Calculated properties

Zr2SO3 (Pmn21) by SevenNet-l3i5 (machine-learned potential) => formation enthalpy -2.65 eV/atom
wurtzite ZnO (P63mc) by GGA-PBE => formation enthalpy -1.44 eV/atom; vs expt.: formation enthalpy = -350.5 kJ/mol (hexagonal, 298 K)
Sb4S3SeTe2 (Pm, No. 6), nanosheet, 1 layer thick by PET-OMat-S+D3(BJ) (machine-learned potential) => formation enthalpy -0.17 eV/atom
LiInSe2 (Pna21) by r2SCAN+rVV10 => formation enthalpy -1.03 eV/atom
Mg2ZnCd3SSe5 (P3m1, No. 156) by GGA-PBEsol (remark: doubtful: it includes the strain energy of another functional's geometry) => formation enthalpy -0.77 eV/atom
HfTiSn2S5Se3 (Pm) by rev-vdW-DF2 => formation enthalpy -0.90 eV/atom
PdAuSn2 (P-3m1, No. 164) by SevenNet-l3i5 (machine-learned potential) => formation enthalpy -0.36 eV/atom
Ni8MgMn3Sn4 (Pm-3m) by GGA-PBE => formation enthalpy -0.20 eV/atom
FeSi-type osmium monosilicide by LAK (remark: doubtful: it includes the strain energy of another functional's geometry) => formation enthalpy -0.36 eV/atom; vs expt.: formation enthalpy = -65.2 kJ/mol (298 K)
BiSbS3 (R3m, No. 160), nanosheet, 1 layer thick by PBE+D3 (remark: doubtful: it includes the strain energy of another functional's geometry) => formation enthalpy -0.31 eV/atom
theta-alumina by GGA-PBE (remark: doubtful: it includes the strain energy of another functional's geometry) => formation enthalpy -2.93 eV/atom; vs expt.: Al2O3 (α, R-3c): formation enthalpy = -1669.8 kJ/mol (298 K)
Li3Al2GaO6 (C2/m, No. 12) by MACE-MPA-0 (machine-learned potential) => formation enthalpy -2.60 eV/atom
thiospinel zinc thiochromite by r2SCAN+rVV10 (remark: doubtful: it includes the strain energy of another functional's geometry) => formation enthalpy -1.14 eV/atom
Sb2TaNbS8, sheet by r2SCAN+D3(BJ)-ATM => formation enthalpy -0.73 eV/atom
VSn4S10 (C2/m, No. 12) by PET-OMat-S+D3(BJ) (machine-learned potential) => formation enthalpy -0.58 eV/atom
Hf2TiCN2 (I4/mmm, No. 139) by PET-OMat-S (machine-learned potential) => formation enthalpy -1.55 eV/atom
VRuN (I-4m2, No. 119) by GGA-PBE => formation enthalpy -0.31 eV/atom
TaNb3O10 (Pm, No. 6) by GGA-PBEsol (remark: doubtful: it includes the strain energy of another functional's geometry) => formation enthalpy -2.70 eV/atom
AlGaPAs (Pmc2_1, No. 26) by GGA-PBEsol => formation enthalpy -0.42 eV/atom
Ru11Pt (Pmm2) by MACE-MPA-0 (machine-learned potential) => formation enthalpy 0.01 eV/atom
Li4Zn4As3P (P-43m) by LAK (remark: doubtful: it includes the strain energy of another functional's geometry) => formation enthalpy -0.59 eV/atom
SnSiO4 (C2) by GGA-PBE => formation enthalpy -2.04 eV/atom
CeAgCuGe2 (I-4m2, No. 119) by GGA-PBEsol (remark: doubtful: it includes the strain energy of another functional's geometry) => formation enthalpy -0.42 eV/atom
MgCdS2 (P4/mmm, No. 123) by GGA-PBE (remark: doubtful: it includes the strain energy of another functional's geometry) => formation enthalpy -0.95 eV/atom